When C₂H₅KN₃O₄PS (space group P1̄, triclinic) is calculated with r²SCAN+rVV10, the field gradient Vzz (K) is -1.47 ×10²¹ V/m², the field gradient's asymmetry (K) is 0.41, the quadrupole coupling size (K) is 2.14 MHz, the highest NQR line (K) is 1.10 MHz, the field gradient Vzz (P) is -4.99 ×10²¹ V/m² and the field gradient's asymmetry (P) is 0.88.
When MgZr (space group P4/nmm, tetragonal) is calculated with r2SCAN, the field gradient Vzz (Mg) is -0.95 ×10²¹ V/m², the field gradient's asymmetry (Mg) is 0.00, the quadrupole coupling size (Mg) is 4.59 MHz, the highest NQR line (Mg) is 1.38 MHz, the field gradient Vzz (Zr) is -1.48 ×10²¹ V/m² and the field gradient's asymmetry (Zr) is 0.00.
We ran r2SCAN on La₂Rh₃PtGa₄ (space group P4̄m2, tetragonal) and found that its field gradient Vzz (La) is 1.59 ×10²¹ V/m², its field gradient's asymmetry (La) is 0.88, its quadrupole coupling size (La) is 7.94 MHz and its highest NQR line (La) is 1.56 MHz.
When Mg₂TiRh₂ (space group Cmmm, orthorhombic) is calculated with r2SCAN, the field gradient Vzz (Mg) is 0.74 ×10²¹ V/m², the field gradient's asymmetry (Mg) is 0.81, the quadrupole coupling size (Mg) is 3.55 MHz, the highest NQR line (Mg) is 0.969 MHz, the field gradient Vzz (Ti) is 1.17 ×10²¹ V/m² and the field gradient's asymmetry (Ti) is 0.24.